DFT results

With PET-MAD-S 1.6 (machine-learned potential), we obtain for monoclinic IrRuSi₄Ti₄ in No. 12 an enthalpy of formation of -0.8 eV atom⁻¹.